First-principles data

Within LAK on r2SCAN geometries, an H atom (of a hydroxyl; nearest O at 0.970 and 2.86 Å; its O has In at 2.17 Å (which has 5 O), In at 2.30 Å (5 O), In at 2.36 Å (5 O)) at two interstitial H from a split H2 (charge 0; as one H on metal and a hydroxyl; the metals nearest to either H are In at 1.8 Å, Zn at 2.3 Å, Zn at 2.4 Å, In at 2.8 Å and In at 2.8 Å) in amorphous In-Zn oxide (In:Zn = 5:1) (remark: such values missed their lab check, which had only other elements; a learned potential made the glass) is found to have a quadrupole coupling C_Q of ²H of 0.291 MHz and a field-gradient asymmetry η of 0.00. Within DFT-r2SCAN, an H atom (of a hydroxyl; nearest O at 0.967 and 2.42 Å; its O has Ga at 1.88 Å (which has 4 O), In at 2.14 Å (4 O)) at two interstitial H from a split H2 (charge 0; as one H on metal and a hydroxyl; the metals nearest to either H are Zn at 1.9 Å, In at 1.9 Å, Ga at 2.4 Å, In at 2.5 Å and Zn at 3.2 Å) in underdense amorphous InGaZnO4 of density 4.75 g/cm³ (remark: such values missed their lab check, which had only other elements; a learned potential made the glass) is found to have a quadrupole coupling C_Q of ²H of 0.296 MHz and a field-gradient asymmetry η of 0.10. Within HSE06 on r2SCAN geometries, an H atom (neighbours Ga at 1.58 Å (which has 3 O), In at 2.44 Å (5 O); nearest O at 2.70 and 2.74 Å) at an O vacancy holding one H (charge +1; as H on metal; the missing O was bonded to 1 In and 2 Ga; nearest metals Ga at 1.9 Å, Ga at 2.5 Å, In at 2.6 Å, In at 2.9 Å and Ga at 3.6 Å) in amorphous In-Ga oxide (In:Ga = 2:1) (remark: such values missed their lab check, which had only other elements; a learned potential made the glass) is found to have a quadrupole coupling C_Q of ²H of 0.072 MHz and a field-gradient asymmetry η of 0.18. Within LAK on r2SCAN geometries, an H atom (neighbours Zn at 1.63 Å (which has 3 O), Ga at 1.87 Å (4 O); nearest O at 2.45 and 2.45 Å) at interstitial H (charge -1; as H on metal; nearest metals Zn at 1.6 Å, Ga at 1.9 Å, Ga at 2.9 Å, Ga at 2.9 Å and Ga at 3.0 Å) in amorphous GaZnO_x (Ga/Zn = 2/1) (remark: such values missed their lab check, which had only other elements; a learned potential made the glass; usually not the lowest form at this charge; the sign means little, as η is near 1) is found to have a quadrupole coupling C_Q of ²H of 0.044 MHz and a field-gradient asymmetry η of 0.89. Within LAK on r2SCAN geometries, an H atom (neighbours In at 1.72 Å (which has 5 O); nearest O at 2.52 and 2.56 Å) at an O vacancy holding one H (charge -1; as H on metal; the missing O was bonded to 3 In and 1 Ga; nearest metals Ga at 1.7 Å, In at 1.9 Å, In at 2.4 Å, In at 2.5 Å and In at 3.6 Å) in amorphous InGaO_x (In/Ga = 3/1) (remark: such values missed their lab check, which had only other elements; a learned potential made the glass; it may ionize in a larger cell; metals trap two of the electrons, and in HSE06 such forms are almost never as stable as charge +1) is found to have a quadrupole coupling C_Q of ²H of 0.067 MHz and a field-gradient asymmetry η of 0.03. Within DFT-r2SCAN, an H atom (neighbours In at 1.90 Å (which has 5 O), In at 1.96 Å (4 O); nearest O at 2.46 and 2.52 Å) at interstitial H (charge -1; as H on metal; nearest metals In at 1.9 Å, In at 2.0 Å, In at 2.9 Å, In at 3.3 Å and In at 3.4 Å) in non-crystalline In2O3 (remark: such values missed their lab check, which had only other elements; a learned potential made the glass; the structure isn't a minimum in HSE06; usually not the lowest form at this charge) is found to have a quadrupole coupling C_Q of ²H of 0.037 MHz and a field-gradient asymmetry η of 0.60. Within DFT-r2SCAN, an H atom (neighbours Ga at 1.63 Å (which has 4 O), Ga at 1.78 Å (4 O); nearest O at 2.38 and 2.41 Å) at interstitial H (charge -1; as H on metal; nearest metals Ga at 1.6 Å, Ga at 1.8 Å, Ga at 2.8 Å, Ga at 2.9 Å and Ga at 3.0 Å) in non-crystalline Ga2O3 (remark: such values missed their lab check, which had only other elements; a learned potential made the glass; usually not the lowest form at this charge) is found to have a quadrupole coupling C_Q of ²H of 0.069 MHz and a field-gradient asymmetry η of 0.36. An H atom (neighbours Zn at 1.75 Å (which has 3 O), Zn at 1.78 Å (3 O), Zn at 2.18 Å (3 O); nearest O at 2.90 and 2.92 Å) at an O vacancy holding one H (charge +1; as H on metal; the missing O was bonded to 4 Zn; nearest metals Zn at 1.9 Å, Zn at 2.0 Å, Zn at 2.1 Å, Zn at 2.7 Å and Zn at 3.4 Å) in amorphous InZnO_x (In/Zn = 1/3) was studied in DFT-r2SCAN (remark: such values missed their lab check, which had only other elements; a learned potential made the glass; the sign means little, as η is near 1), where its quadrupole coupling C_Q of ²H equals 0.032 MHz and its field-gradient asymmetry η equals 0.91. An H atom (of a hydroxyl; nearest O at 0.980 and 2.02 Å; its O has Ga at 1.85 Å (which has 4 O), Zn at 2.11 Å (5 O)) at interstitial H (charge -1; as a hydroxyl; nearest metals Ga at 2.3 Å, Zn at 2.5 Å, Zn at 2.8 Å, Ga at 2.9 Å and In at 2.9 Å) in a-InGaZnO (In:Ga:Zn = 2:3:1) was studied in DFT-r2SCAN (remark: such values missed their lab check, which had only other elements; a learned potential made the glass; it may ionize in a larger cell; metals trap two of the electrons, and in HSE06 such forms are almost never as stable as charge +1), where its quadrupole coupling C_Q of ²H equals 0.252 MHz and its field-gradient asymmetry η equals 0.05. An H atom (of a hydroxyl; nearest O at 0.973 and 1.88 Å; its O has Zn at 1.93 Å (which has 5 O), In at 2.10 Å (6 O)) at interstitial H (charge +1; as a hydroxyl; nearest metals Zn at 2.6 Å, Ga at 2.8 Å, In at 2.8 Å, In at 2.8 Å and Ga at 2.9 Å) in a-InGaZnO (In:Ga:Zn = 2:1:3) was studied in LAK on r2SCAN geometries (remark: such values missed their lab check, which had only other elements; a learned potential made the glass; includes a lasting rearrangement of the glass), where its quadrupole coupling C_Q of ²H equals 0.261 MHz and its field-gradient asymmetry η equals 0.06. An H atom (of a hydroxyl; nearest O at 0.991 and 1.71 Å; its O has Zn at 2.02 Å (which has 5 O), In at 2.33 Å (5 O), In at 2.33 Å (5 O)) at interstitial H (charge -1; as a hydroxyl; nearest metals Zn at 2.5 Å, In at 2.7 Å, In at 2.8 Å, In at 3.0 Å and Zn at 3.1 Å) in amorphous In-Ga-Zn oxide (In:Ga:Zn = 2:1:2) was studied in DFT-r2SCAN (remark: such values missed their lab check, which had only other elements; a learned potential made the glass; metals trap two of the electrons, and in HSE06 such forms are almost never as stable as charge +1; includes a lasting rearrangement of the glass), where its quadrupole coupling C_Q of ²H equals 0.219 MHz and its field-gradient asymmetry η equals 0.03. Within LAK on r2SCAN geometries, an H atom (of a hydroxyl; nearest O at 1.027 and 1.48 Å; its O has Ga at 1.86 Å (which has 4 O), In at 2.21 Å (6 O)) at interstitial H (charge -1; as a hydroxyl; nearest metals Ga at 2.3 Å, Zn at 2.6 Å, In at 2.7 Å, Ga at 2.7 Å and Ga at 3.0 Å) in a-InGaZnO (In:Ga:Zn = 3:2:1) (remark: such values missed their lab check, which had only other elements; a learned potential made the glass; it may ionize in a larger cell; metals trap two of the electrons, and in HSE06 such forms are almost never as stable as charge +1) is found to have a quadrupole coupling C_Q of ²H of 0.134 MHz and a field-gradient asymmetry η of 0.11. An H atom (neighbours Zn at 1.54 Å (which has 3 O), Ga at 1.74 Å (4 O); nearest O at 2.28 and 2.45 Å) at an O vacancy with one H 3.9 Å away (charge -1; as H on metal; the missing O was bonded to 2 Ga and 1 Zn; the metals nearest to the vacant site are Ga at 1.3 Å, Ga at 2.1 Å, In at 2.1 Å, Ga at 3.3 Å and Ga at 3.4 Å) in a-InGaZnO (In:Ga:Zn = 1:2:1) was studied in LAK on r2SCAN geometries (remark: such values missed their lab check, which had only other elements; a learned potential made the glass; metals trap two of the electrons, and in HSE06 such forms are almost never as stable as charge +1), where its quadrupole coupling C_Q of ²H equals 0.091 MHz and its field-gradient asymmetry η equals 0.33. An H atom (neighbours Zn at 1.74 Å (which has 4 O), In at 1.95 Å (3 O); nearest O at 2.47 and 2.54 Å) at an O vacancy with one H 3.3 Å away (charge -1; as H on metal; the missing O was bonded to 3 In and 1 Zn; the metals nearest to the vacant site are In at 1.8 Å, In at 1.9 Å, In at 2.0 Å, In at 3.4 Å and In at 3.5 Å) in amorphous In-Zn oxide (In:Zn = 2:1) was studied in DFT-r2SCAN (remark: such values missed their lab check, which had only other elements; a learned potential made the glass; metals trap two of the electrons, and in HSE06 such forms are almost never as stable as charge +1), where its quadrupole coupling C_Q of ²H equals 0.037 MHz and its field-gradient asymmetry η equals 0.89. Within DFT-r2SCAN, an H atom (of a hydroxyl; nearest O at 0.972 and 2.23 Å; its O has Zn at 1.97 Å (which has 4 O), Zn at 2.13 Å (5 O), In at 2.41 Å (6 O)) at interstitial H (charge -1; as a hydroxyl; nearest metals Zn at 2.5 Å, Zn at 2.5 Å, In at 2.7 Å, In at 2.9 Å and Zn at 3.0 Å) in amorphous In-Zn oxide (In:Zn = 1:2) (remark: such values missed their lab check, which had only other elements; a learned potential made the glass; it may ionize in a larger cell; metals trap two of the electrons, and in HSE06 such forms are almost never as stable as charge +1; includes a lasting rearrangement of the glass) is found to have a quadrupole coupling C_Q of ²H of 0.281 MHz and a field-gradient asymmetry η of 0.03. An H atom (neighbours In at 1.78 Å (which has 5 O); nearest O at 2.56 and 2.62 Å; H at 1.62 Å) at two interstitial H from a split H2 (charge 0; as one H on metal and a hydroxyl; the metals nearest to either H are In at 1.8 Å, In at 2.6 Å, In at 2.6 Å, In at 2.6 Å and In at 2.7 Å) in a-InGaZnO (In:Ga:Zn = 4:1:1) was studied in HSE06 on r2SCAN geometries (remark: such values missed their lab check, which had only other elements; a learned potential made the glass), where its quadrupole coupling C_Q of ²H equals 0.050 MHz and its field-gradient asymmetry η equals 0.20. Within DFT-r2SCAN, an H atom (neighbours Zn at 1.64 Å (which has 3 O), Zn at 1.78 Å (4 O); nearest O at 2.44 and 2.52 Å) at an O vacancy with one H 2.1 Å away (charge -1; as H on metal; the missing O was bonded to 2 Ga and 1 Zn; the metals nearest to the vacant site are Ga at 1.4 Å, Ga at 1.4 Å, Zn at 2.1 Å, In at 3.1 Å and Zn at 3.1 Å) in amorphous In-Ga-Zn oxide (In:Ga:Zn = 1:1:2) (remark: such values missed their lab check, which had only other elements; a learned potential made the glass; metals trap two of the electrons, and in HSE06 such forms are almost never as stable as charge +1; the sign means little, as η is near 1) is found to have a quadrupole coupling C_Q of ²H of 0.039 MHz and a field-gradient asymmetry η of 0.91. Within HSE06 on r2SCAN geometries, an H atom (neighbours Zn at 1.63 Å (which has 3 O), In at 2.26 Å (5 O); nearest O at 2.58 and 2.77 Å) at interstitial H (charge -1; as H on metal; nearest metals Zn at 1.6 Å, In at 2.3 Å, In at 2.6 Å, Zn at 3.7 Å and Ga at 3.7 Å) in a-InGaZnO (In:Ga:Zn = 3:1:1) (remark: such values missed their lab check, which had only other elements; a learned potential made the glass; usually not the lowest form at this charge; includes a lasting rearrangement of the glass) is found to have a quadrupole coupling C_Q of ²H of 0.058 MHz and a field-gradient asymmetry η of 0.26. An H atom (neighbours Zn at 1.53 Å (which has 2 O); nearest O at 2.73 and 3.01 Å) at an O vacancy with one H 2.4 Å away (charge -1; as H on metal; the missing O was bonded to 1 Ga and 3 Zn; the metals nearest to the vacant site are Zn at 1.6 Å, Ga at 1.8 Å, Zn at 2.0 Å, Zn at 2.5 Å and Zn at 3.5 Å) in amorphous Ga-Zn oxide (Ga:Zn = 1:2) was studied in LAK on r2SCAN geometries (remark: such values missed their lab check, which had only other elements; a learned potential made the glass; metals trap two of the electrons, and in HSE06 such forms are almost never as stable as charge +1), where its quadrupole coupling C_Q of ²H equals 0.079 MHz and its field-gradient asymmetry η equals 0.03. Within LAK on r2SCAN geometries, an H atom (neighbours Ga at 1.77 Å (which has 4 O), Ga at 1.77 Å (3 O); nearest O at 2.50 and 2.52 Å) at an O vacancy holding two H (charge +2; as one H on metal and a hydroxyl; the missing O was bonded to 2 Ga and 1 Zn; nearest metals Ga at 1.7 Å, Ga at 1.9 Å, Zn at 2.3 Å, Zn at 2.7 Å and Ga at 3.4 Å) in amorphous Ga-Zn oxide (Ga:Zn = 1:1) (remark: such values missed their lab check, which had only other elements; a learned potential made the glass) is found to have a quadrupole coupling C_Q of ²H of 0.074 MHz and a field-gradient asymmetry η of 0.11. Within LAK on r2SCAN geometries, an H atom (of a hydroxyl; nearest O at 0.970 and 2.35 Å; its O has Ga at 2.01 Å (which has 4 O), Ga at 2.01 Å (3 O)) at interstitial H (charge -1; as a hydroxyl; nearest metals Ga at 2.4 Å, Ga at 2.5 Å, Ga at 2.6 Å, Ga at 3.1 Å and Ga at 3.2 Å) in amorphous GaZnO_x (Ga/Zn = 5/1) (remark: such values missed their lab check, which had only other elements; a learned potential made the glass; metals trap two of the electrons; includes a lasting rearrangement of the glass) is found to have a quadrupole coupling C_Q of ²H of 0.290 MHz and a field-gradient asymmetry η of 0.04. Within LAK on r2SCAN geometries, an H atom (neighbours Ga at 1.75 Å (which has 4 O), Zn at 1.81 Å (4 O); nearest O at 2.45 and 2.62 Å) at interstitial H (charge -1; as H on metal; nearest metals Ga at 1.8 Å, Zn at 1.8 Å, Zn at 2.8 Å, In at 2.9 Å and Ga at 3.1 Å) in a-InGaZnO (In:Ga:Zn = 1:3:2) (remark: such values missed their lab check, which had only other elements; a learned potential made the glass; usually not the lowest form at this charge) is found to have a quadrupole coupling C_Q of ²H of 0.035 MHz and a field-gradient asymmetry η of 0.78. An H atom (neighbours Zn at 1.64 Å (which has 3 O), Zn at 1.72 Å (3 O); nearest O at 2.30 and 2.62 Å) at interstitial H (charge -1; as H on metal; nearest metals Zn at 1.6 Å, Zn at 1.7 Å, Zn at 3.1 Å, Zn at 3.5 Å and Ga at 3.5 Å) in amorphous GaZnO_x (Ga/Zn = 1/5) was studied in DFT-r2SCAN (remark: such values missed their lab check, which had only other elements; a learned potential made the glass; usually not the lowest form at this charge; includes a lasting rearrangement of the glass), where its quadrupole coupling C_Q of ²H equals 0.044 MHz and its field-gradient asymmetry η equals 0.87. Within HSE06 on r2SCAN geometries, an H atom (neighbours In at 1.80 Å (which has 4 O), In at 2.02 Å (5 O); nearest O at 2.62 and 2.74 Å) at interstitial H (charge -1; as H on metal; nearest metals In at 1.8 Å, In at 2.0 Å, Ga at 3.1 Å, Ga at 3.5 Å and Ga at 3.7 Å) in amorphous InGaO_x (In/Ga = 1/1) (remark: such values missed their lab check, which had only other elements; a learned potential made the glass; usually not the lowest form at this charge) is found to have a quadrupole coupling C_Q of ²H of 0.078 MHz and a field-gradient asymmetry η of 0.03. An H atom (of a hydroxyl; nearest O at 0.968 and 2.73 Å; its O has Zn at 2.05 Å (which has 4 O), Zn at 2.08 Å (4 O), In at 2.48 Å (5 O)) at an O vacancy holding two H (charge +2; as one H on metal and a hydroxyl; the missing O was bonded to 1 In, 1 Ga and 2 Zn; nearest metals Ga at 1.9 Å, Zn at 2.0 Å, In at 2.6 Å, Ga at 3.3 Å and Zn at 3.5 Å) in a-InGaZnO (In:Ga:Zn = 1:1:4) was studied in HSE06 on r2SCAN geometries (remark: such values missed their lab check, which had only other elements; a learned potential made the glass; the structure isn't a minimum in HSE06), where its quadrupole coupling C_Q of ²H equals 0.302 MHz and its field-gradient asymmetry η equals 0.04. An H atom (of a hydroxyl; nearest O at 0.973 and 1.93 Å; its O has In at 2.26 Å (which has 6 O), In at 2.37 Å (6 O), In at 2.39 Å (5 O)) at interstitial H (charge -1; as a hydroxyl; nearest metals Zn at 2.6 Å, In at 2.7 Å, Ga at 2.8 Å, In at 2.9 Å and In at 2.9 Å) in a-InGaZnO (In:Ga:Zn = 5:1:6) was studied in DFT-r2SCAN (remark: such values missed their lab check, which had only other elements; a learned potential made the glass; it may ionize in a larger cell; metals trap two of the electrons, and in HSE06 such forms are almost never as stable as charge +1), where its quadrupole coupling C_Q of ²H equals 0.272 MHz and its field-gradient asymmetry η equals 0.01. An H atom (of a hydroxyl; nearest O at 0.993 and 1.72 Å; its O has Zn at 1.92 Å (which has 4 O), In at 2.18 Å (7 O), In at 2.57 Å (6 O)) at an O vacancy holding two H (charge +2; as one H on metal and a hydroxyl; the missing O was bonded to 1 In and 2 Zn; nearest metals Zn at 1.9 Å, Zn at 2.0 Å, In at 2.1 Å, In at 3.3 Å and Ga at 3.4 Å) in a-InGaZnO (In:Ga:Zn = 3:1:2) was studied in HSE06 on r2SCAN geometries (remark: such values missed their lab check, which had only other elements; a learned potential made the glass), where its quadrupole coupling C_Q of ²H equals 0.208 MHz and its field-gradient asymmetry η equals 0.08. Within DFT-r2SCAN, an H atom (of a hydroxyl; nearest O at 0.981 and 2.00 Å; its O has Ga at 1.88 Å (which has 4 O), Ga at 1.92 Å (5 O)) at interstitial H (charge +1; as a hydroxyl; nearest metals Ga at 2.4 Å, Ga at 2.6 Å, Ga at 2.8 Å, In at 3.1 Å and Zn at 3.1 Å) in amorphous In-Ga-Zn oxide (In:Ga:Zn = 2:1:1) (remark: such values missed their lab check, which had only other elements; a learned potential made the glass) is found to have a quadrupole coupling C_Q of ²H of 0.246 MHz and a field-gradient asymmetry η of 0.09. Within HSE06 on r2SCAN geometries, an H atom (neighbours Ga at 1.53 Å (which has 3 O), In at 2.19 Å (5 O); nearest O at 2.43 and 2.66 Å) at interstitial H (charge -1; as H on metal; nearest metals Ga at 1.5 Å, In at 2.2 Å, Ga at 2.7 Å, Ga at 3.1 Å and Ga at 3.2 Å) in amorphous InGaO_x (In/Ga = 1/5) (remark: such values missed their lab check, which had only other elements; a learned potential made the glass; usually not the lowest form at this charge) is found to have a quadrupole coupling C_Q of ²H of 0.093 MHz and a field-gradient asymmetry η of 0.18.